First-principles data

compound, symmetry, case, method, remark, result
amorphous In-Zn oxide (In:Zn = 1:2), -, "Zn atom (bonded to 4 O; 3.62 Å from the defect) at an O vacancy (charge 0; the missing O was bonded to 1 In and 2 Zn; nearest metals Zn at 1.6 Å, Zn at 1.6 Å, In at 1.9 Å, Zn at 3.3 Å and Zn at 3.4 Å)", DFT (r2SCAN), such values missed their lab check; a learned potential made the glass, quadrupole coupling C_Q of ⁶⁷Zn 16.2 MHz; field-gradient asymmetry η 0.88
α-quartz GeO2, P3121, "P on Ge's site next to a vacancy of Ge, charge -1, C1 symmetry, local vibrational mode: the highest of 6 found about its light atoms, mainly a stretch of O-P", PBEsol at r²SCAN's lattice, "its lab check passed, but had no case like this; further local modes may be missing", harmonic wavenumber 1256 cm-1